{"formula": "O vacancy with added N near the amorphous SiO2/amorphous InGaZnO4 interface", "case": "3.3 Å into the amorphous InGaZnO4 from interface 1", "xc": "HISS", "remark": "one site in one model; a metastable level in HSE06; the glass itself may hold the carrier; includes a wider rearrangement of the stack; its depth differs with its charge; the same calculation in HSE06 missed its lab check", "(+1/0) charge transition level above the VBM of amorphous InGaZnO4 [eV]": 3.03}
{"formula": "O vacancy with extra H and F, near the a-Al2O3/a-InGaZnO4 interface", "case": "0.7 Å into the amorphous InGaZnO4 from interface 2", "xc": "HISS", "remark": "one site in one model; a metastable level in HSE06; the same calculation in HSE06 missed its lab check", "(+1/0) charge transition level above the VBM of amorphous InGaZnO4 [eV]": 1.69}